DFT results

At the r2SCAN+U level, Na2SrPuF8 in I-4m2 shows a Js of 0.27 T.
At the r2SCAN meta-GGA level, Sc3NiRu2 in Cmmm shows a mean Bader charge on scandium atoms of 1.48 e, a mean Bader charge on nickel atoms of -1.24 e and a mean Bader charge on ruthenium atoms of -1.61 e.
At the r2SCAN meta-GGA level, RaCdP2O7 in P-1 shows a n(Cd 4d) per atom summed over filled states of 9.9, a DOS-weighted average of E − E_VBM over occupied Cd 4d states of -5.95 eV, a n(P 3p) per atom summed over filled states of 1.1, a DOS-weighted average of E − E_VBM over occupied P 3p states of -4.98 eV, a n(O 2p) per atom summed over filled states of 5.1 and a DOS-weighted average of E − E_VBM over occupied O 2p states of -2.58 eV.
According to r2SCAN meta-GGA, MgZr7 intermetallic in Fm-3m (remark: metallic, and in good metals electrons carry most of the heat) has a Pugh's ratio B/G of 2.66, a longitudinal speed of sound of 4.59 km s⁻¹, a transverse speed of sound of 2.29 km s⁻¹, a Debye-averaged speed of sound of 2.57 km s⁻¹, a characteristic Debye temperature Θ of 269 K and a minimal lattice thermal conductivity (k_min) of 0.63 W/m·K.